{"compound": "Mg2Bi3Sb3O14", "space_group": "R-3m", "method": "HSE06", "calculated energy gap [eV]": 4.04}
{"compound": "K2Se3", "space_group": "Cmc21", "method": "GW (G0W0 from r²SCAN)", "calculated energy gap [eV]": 2.00}
{"compound": "Li3HoBiSb (lithium holmium bismuth antimonide)", "space_group": "P3m1", "method": "r2SCAN", "remark": "4f levels left out", "calculated energy gap [eV]": 0.00}
{"compound": "Pd7AuAs2 (palladium gold arsenide)", "space_group": "I4/mmm", "method": "r2SCAN", "calculated energy gap [eV]": 0.00}